First-principles data

[rev-vdW-DF2] tetragonal Cl4 N1 Na2 Re1 in P4mm: formation energy = -1.1 eV atom⁻¹